Simulation summary

oxygen vacancy near the a-La2O3/a-SiO2 interface (0.5 angstroms inside the La2O3 (amorphous) from interface 1) was studied in TASK (remark: one site in one model; the defect moves or rebonds away from this site; a lower state of another sort isn't counted; a lower structure may be missing; the same calculation in HSE06 missed its lab check), where its +2/+1 trap level above the valence band edge of amorphous La2O3 equals 0.83 eV.